Formula	Case	Method	Remark	Phonon-scattering resonance frequency f_res [THz]
4H-SiC	Na-on-Si substitution, neutral defect at the silicon k site in 4H, 3 unpaired spins	HSE06 (partly with r2SCAN force constants) + T-matrix	not checked against measurements; leaves out scattering by the defect's spin or reorientation; the change in the bonds probably reaches beyond the atoms calculated; from a small supercell, whose images affect the defect strongly	5.1